Calculated properties

[PBE0-D3(BJ) on r²SCAN+rVV10 geometries] amorphous GeSe2, one H2O molecule, at one cell's bottleneck, centred 1.84 Å from the nearest atom of the undisturbed glass, closest contact H to Se 2.30 Å (remark: not checked against measurements; a learned potential made the glass; a lower path may be missing): permeation activation energy E_P (maximum along the most favorable pathway through the glass, measured from the free gas) = -0.03 eV, activation energy for diffusion, from the most stable site to the top of the easiest path through the glass = 0.47 eV